Task: estimate the r2SCAN result for N segregated at the Σ5 (210)[001] symmetric tilt grain boundary in fcc Rh (solute coverage of one atom per 0.81 nm²) (remark: this method missed its lab check).
Answer: segregation energy at the most stable site, relative to an interstitial site in bulk Rh (negative = favorable segregation) -1.19 eV

Q: What does r2SCAN give for interfacial O in the Rh(111)/N-TaN(0001) coincidence interface (N-terminated TaN, WC structure type) (1 solute per 1.00 nm², 16:13 surface unit cell match, twist angle 13.9°, TaN strain 1.5% and 1.5%) (remark: not checked against measurements; an idealized interface, with no sites tried inside the TaN)?
A: The segregation energy at the most stable site, relative to an interstitial site in bulk Rh (negative = favorable segregation) is -1.25 eV.

Q: What does r2SCAN give for O at the Rh(111)/N-terminated wurtzite AlN(000-1) coincidence interface (lowest-energy interstitial site, 1 solute per 0.75 nm², 4:3 surface-cell coincidence, twist 30°, AlN strain -0.1% and -0.1%) (remark: not checked against measurements; an idealized interface, with no sites tried inside the AlN)?
A: The E_seg relative to an interstitial site in bulk Rh (negative if bound) is -0.59 eV.

Q: What does r2SCAN give for interfacial O in coherently matched Rh(111)/Ru(0001) (minimum-energy interstitial site, Γ = 1/(0.75 nm²), surface cells 1:1, twist θ = 0°, strain ε(Ru) = -0.6% and -0.6%) (remark: not checked against measurements; an idealized interface, with no sites tried inside the Ru)?
A: The E_seg relative to an interstitial site in bulk Rh (negative if bound) is -0.22 eV.

Task: estimate the RPBE result for H at the Rh(111)/α-quartz SiO2(0001) coincidence interface with O-terminated SiO2 (1 solute per 0.81 nm², 13:4 surface unit cell match, twist angle 13.9°, SiO2 strain -1.5% and -1.5%) (remark: not checked against measurements; an idealized interface, with no sites tried inside the SiO2).
Answer: segregation energy at the most stable site, relative to an interstitial site in bulk Rh (negative = favorable segregation) -1.14 eV

Task: estimate the RPBE result for B at the coincidence boundary between Rh (111) and TiN (001) (1 solute per 1.00 nm², 16:11 surface unit cell match, twist angle 4.3°, TiN strain 2.4% and -0.8%) (remark: not checked against measurements; an idealized interface, with no sites tried inside the TiN).
Answer: segregation energy at the most stable site, relative to an interstitial site in bulk Rh (negative = favorable segregation) -1.03 eV